{"formula": "bare Ni(110) surface", "case": "recoil ejection of Ni from the surface, outward kick perpendicular to the surface on the top-layer Ni that is the highest atom, 7 Ni-Ni surface bonds, 0.68 nm² supercell at 0 K", "xc": "r2SCAN", "⟨d(Ni-Ni)⟩ to the surface before the kick [Å]": 2.41, "Bader effective charge of the struck nickel atom before momentum transfer [e]": 0.03, "mean partial charge from Bader analysis on the nickel attached to it before momentum transfer [e]": -0.01}